crystal & space group & functional & remark & result \\
\hline
tetragonal TmAu$_{2}$ & I4/mmm & r²SCAN & 4f moments left out & magnetic moment 0.0 Bohr magnetons per atom \\
monoclinic Cs$_{2}$GaAlSe$_{4}$ & C2 & r²SCAN & - & formation enthalpy -1.3 eV/atom \\